{"formula": "tetragonal BiOCl", "sg": "P4/nmm", "xc": "r2SCAN, of the electrons alone, at long wavelengths", "birefringence": 0.295, "refractive index": 2.354, "experimental value": "size of the birefringence = 0.03 (bismoclite, at 589 nm), refractive index = 2.15 (at 589 nm, 298 K)"}
{"formula": "ZnIr2S4", "sg": "Fd-3m", "xc": "r2SCAN, of the electrons alone, at long wavelengths", "birefringence": 0.000, "refractive index": 3.253}
{"formula": "Ba2CaCl6", "sg": "P-62m", "xc": "r2SCAN, of the electrons alone, at long wavelengths", "birefringence": 0.028, "refractive index": 1.794}
{"formula": "BaSbO3", "sg": "R-3", "xc": "r2SCAN, of the electrons alone, at long wavelengths", "birefringence": 0.019, "refractive index": 2.447}
{"formula": "LiBeSb", "sg": "F-43m", "xc": "HSE06, of the electrons alone, at long wavelengths", "birefringence": 0.000, "refractive index": 3.350}
{"formula": "RbB2F7", "sg": "Imm2", "xc": "r2SCAN, of the electrons alone, at long wavelengths", "birefringence": 0.016, "refractive index": 1.293}
{"formula": "LiInTe2", "sg": "I222", "xc": "r2SCAN, of the electrons alone, at long wavelengths", "birefringence": 0.383, "refractive index": 2.715}
{"formula": "RbN3", "sg": "C2/m", "xc": "r2SCAN, of the electrons alone, at long wavelengths", "birefringence": 0.393, "refractive index": 1.601}